r2SCAN+rVV10 predicts that CsHgPuS3 (Cmcm) has a mean electron mass of 4.90 electron masses.

r2SCAN+rVV10 predicts that Ca2La4As3N2 (I4/mmm) has a mean Bader charge (Ca) of 1.46 e, a mean Bader charge (La) of 1.59 e, a mean Bader charge (As) of -1.89 e and a mean Bader charge (N) of -1.80 e.